Computed values

Formula & Space group & Functional & Remark & Excess enthalpy over a mechanical mixture of P63mc MgSe and P63mc MgO [meV/atom] \\
\hline
Mg3SeO2 & Cmc21, no. 36 & r²SCAN & doubtful: the cell and its end members may not have kept one structure & 44.88 \\